| crystal | symmetry | system | functional | remark | result |
|---|---|---|---|---|---|
| previously adsorbate-free (110) face of GaAs loaded with 4.4 HCl per square nanometer | - | periodic surface cell, 1.35 nm² in area | r²SCAN+rVV10 | this method missed its lab check on level shifts | highest occupied level of the slab's upper half (relative to vacuum) -6.23 eV; lowest unoccupied level of the slab's upper half (relative to vacuum) -4.63 eV |
| the aqueous oxidation of the Cd-Te bond of Cd(OH)(H2O)2-TeH (a cluster model of CdTe) by H2O2 | - | 3 further explicit waters, etchant at 1 mol/L, an alternative to the lowest path found, multistep oxidation | r²SCAN-D4/SMD//B3LYP-D4 | this method missed its lab check; the metal has fewer neighbors than in many solids, so may react far more easily than its film; the metal may hold too few waters; ωB97M-V's barriers on metals are below measured ones | Gibbs energy barrier at 25 °C (largest rise from the reactants or any minimum reached first) 50.5 kJ/mol |
| clean bixbyite Y$_{2}$O$_{3}$(111) | - | reaction Y(CF3COO)* + CF3COOH(g) → Y(CF3COO)2* + H* (on O) at a top Y atom (originally bonded to 5 O), periodic surface cell, 1.94 nm² in area | HSE06-D3(BJ)//r²SCAN+rVV10 | not checked against measurements; a state may be metastable | reaction energy of the ligand's uptake -1.78 eV |
| amorphous In-Zn oxide (In:Zn = 2:1) | - | In atom (bonded to 6 O; 3.85 Å from the defect) at an O vacancy holding one H (charge -1; as H on metal; the missing O was bonded to 2 In and 1 Zn; nearest metals In at 1.4 Å, In at 2.0 Å, Zn at 3.1 Å, Zn at 3.2 Å and In at 3.7 Å) | HSE06 on r²SCAN geometries | such values missed their lab check, which had only other elements; a learned potential made the glass; metals trap two of the electrons, and in HSE06 such forms are almost never as stable as charge +1; includes a lasting rearrangement of the glass | quadrupole coupling C_Q of ¹¹⁵In -105 MHz |
| VN | P-6m2 | Fe migration by the vacancy mechanism, on N's site, paired with a vacancy of N | optB86b-vdW on r²SCAN geometries | the same calculation in r2SCAN missed its lab check; an upper bound | activation energy of diffusion at a fixed vacancy concentration 1.86 eV |
| gaseous SiF3(dmae) | - | name: (2-dimethylaminoethoxy)trifluorosilane | G0W0@ωB97X-D3(BJ)//ωB97X-D3(BJ) | - | binding energy of occupied level 13 (counted from the highest, with levels of like energy grouped) 15.9 eV; binding energy of occupied level 14 (counted from the highest, with levels of like energy grouped) 16.6 eV; binding energy of occupied level 15 (counted from the highest, with levels of like energy grouped) 17.1 eV; binding energy of occupied level 16 (counted from the highest, with levels of like energy grouped) 17.3 eV; binding energy of occupied level 17 (counted from the highest, with levels of like energy grouped) 17.7 eV; binding energy of occupied level 18 (counted from the highest, with levels of like energy grouped) 18.1 eV |
| the aqueous cleavage of the Si-O bond of Si(OH)3-OH by acid hydrolysis with H3O⁺ | - | 1 further explicit water, etchant at 1 mol/L, associative path | B3LYP-D4/C-PCM | this method missed its lab check; with so few waters the barrier may be far off | Gibbs energy rise at 25 °C (between the two points that set ωB97M-V's barrier) 66.6 kJ/mol |
| HfO$_{2}$ (amorphous, 6.7 surface F per nm²) | - | N atom (bonded to H and 2 Si, and to Hf of the surface) of intact adsorbed SiMe3(NHSiMe3), adsorbate coverage of 0.84 per nm² | PBEsol ΔSCF on r²SCAN+rVV10 geometries | not checked against measurements; one small patch, and a learned potential made the glass; the surface is metastable, as it has a lower form | core-level N 1s binding-energy shift (relative to N bonded to H and 2 Si in gaseous SiMe3(NHSiMe3)) 0.86 eV |
| amorphous indium gallium oxide with an atomic In:Ga ratio of 3:1 | - | In atom (bonded to 6 O; to 5 O without the defect; 2.52 Å from the defect) at interstitial H (charge +1; as a hydroxyl; nearest metals Ga at 2.5 Å, In at 2.5 Å, Ga at 2.7 Å, In at 2.7 Å and Ga at 3.0 Å) | HSE06 on r²SCAN geometries | such values missed their lab check, which had only other elements; a learned potential made the glass; includes a lasting rearrangement of the glass | quadrupole coupling C_Q of ¹¹⁵In 322 MHz |
| clean hexagonal La$_{2}$O$_{3}$(0001) surface | - | reaction LaCl3(NH3)* + NH3(g) → LaCl3(NH3)2* at a top La atom (originally bonded to 6 O), periodic surface cell, 1.20 nm² in area | r²SCAN+rVV10 | not checked against measurements; a state may be metastable | reaction energy of the ligand's uptake -0.47 eV |
| amorphous InGaZnO$_{4}$ slab bearing 6.9 OH per square nanometer of surface | - | band of the In-O stretch of OH bonded to Ga and In (mixed with the Ga-O stretch of OH bonded to Ga and In; one mode per cell) at the reacting site before the step O-H* + O-AlMe2* → (O)2AlMe* + CH4 (earlier: AlMe3 monomer binds at O-H and loses Me as CH4), computational cell 1.2 nm² in area | r²SCAN+rVV10 | such values missed their lab check in r2SCAN+rVV10; one small patch, and a learned potential made the glass; noisy force constants; less sure, as it couples to atoms that were held | harmonic wavenumber 464 cm-1; harmonic wavenumber with D in place of H 415 cm-1 |
| (111) surface of SrF$_{2}$ | - | reaction Sr* + en(g) → Sr(en)* (en = ethylenediamine) at a top Sr atom (originally bonded to 7 F), periodic surface cell, 1.29 nm² in area | rev-vdW-DF2//r²SCAN+rVV10 | not checked against measurements | reaction energy of the ligand's uptake -0.80 eV |
| NiSi2 | Fm-3m | dissolved Cu, rich limits set by the pure elements or spontaneous vacancies, ignoring other compounds | PBEsol on r²SCAN geometries | the same calculation in r2SCAN missed its lab check | equilibrium activation energy of diffusion by Si vacancies, from its most stable site (Ni-rich) 1.78 eV; equilibrium activation energy of diffusion by Si vacancies, from its most stable site (Si-rich) 2.46 eV |
| monoclinic ZrO2 | P21/c | Ba on Zr's site, charge -1, spin 1/2, about C1 symmetry, nucleus: Zr with 7 O at 1.99 to 2.36 Å, 2.29 Å from the atom with the most spin | DD-PBE0 on HSE06 geometries | this charge is never the stable one | quadrupole coupling eQVzz/h of ⁹¹Zr -45.1 MHz; net spin on the atom (in its Voronoi cell) -0.013 electrons |
| beta-Ga2O3 | C2/m | Zn on Ga's site next to Zr on Ga's site, in its lowest form at each charge | r2SCAN | not checked against measurements | lowest principal value of the elastic dipole (positive if it expands the crystal) (charge 0) 12.6 eV; middle principal value of the elastic dipole (positive if it expands the crystal) (charge 0) 14.1 eV; highest principal value of the elastic dipole (positive if it expands the crystal) (charge 0) 14.3 eV |
| elementary step SiCl$_{4}$* → SiCl$_{3}$* + Cl* over Co/Si-terminated CoSi(100) with 20.5 Co adatoms per nm² | - | slab area 1.17 × 10⁻¹⁴ cm² per cell | optB88-vdW//rev-vdW-DF2 | the same calculation in rev-vdW-DF2 missed its lab check on clean surfaces' barriers; further bonds break past the saddle | activation barrier from the adsorbed reactant 0.32 eV; energy of the transition state relative to the gas-phase reactant -0.37 eV; energy of the transition state less that on the clean surface, both relative to the gas -0.23 eV |